First-principles data

Ti2Ru in I4/mmm by r2SCAN meta-GGA → nearest-neighbour Ti–Ru distance 2.64 angstrom
IrPSe in Pmn21 by r2SCAN meta-GGA → nearest-neighbour Ir–P distance 2.34 angstrom, nearest-neighbour P–Se distance 2.36 angstrom
TiAg3CsSe4 in P-43m, No. 215 by r²SCAN+rVV10 → nearest-neighbour Ti–Se distance 2.39 angstrom, nearest-neighbour Ag–Se distance 2.71 angstrom, nearest-neighbour Cs–Se distance 3.25 angstrom
CaBi2O4 in R-3m by r²SCAN+rVV10 → nearest-neighbour Bi–O distance 2.00 angstrom, nearest-neighbour Ca–O distance 2.46 angstrom
Mn2NbTi in P4/mmm, No. 123 by r2SCAN meta-GGA → nearest-neighbour Ti–Mn distance 2.61 angstrom, nearest-neighbour Nb–Mn distance 2.62 angstrom
Bi6ZrO16P2 in C2, No. 5 by r2SCAN meta-GGA → nearest-neighbour P–O distance 1.51 angstrom, nearest-neighbour Zr–O distance 2.02 angstrom, nearest-neighbour Bi–O distance 2.18 angstrom
Cu3Si in C2/m by r2SCAN meta-GGA → nearest-neighbour Cu–Si distance 2.48 angstrom, NN Cu–Cu separation 2.51 angstrom
Y6Se2S3 in R-3m, No. 166 by r2SCAN meta-GGA → nearest-neighbour Y–S distance 2.75 angstrom, nearest-neighbour Y–Se distance 2.87 angstrom
Ga4Ag2La3 in C2/m, No. 12 by r2SCAN meta-GGA → NN Ga–Ga separation 2.64 angstrom, nearest-neighbour Ag–Ga distance 2.70 angstrom, nearest-neighbour La–Ga distance 3.12 angstrom
PuTl2Se3 in P2_1/m, No. 11 by r²SCAN+rVV10 → nearest-neighbour Pu–Se distance 2.74 angstrom, nearest-neighbour Tl–Se distance 3.12 angstrom
Cr2HgO7 in P3_2, No. 145 by r²SCAN+rVV10 → nearest-neighbour Cr–O distance 1.58 angstrom, nearest-neighbour Hg–O distance 2.03 angstrom
C16H24MnN6O10S4 in P-1, No. 2 by r²SCAN+rVV10 → nearest-neighbour C–S distance 1.70 angstrom, nearest-neighbour Mn–O distance 2.13 angstrom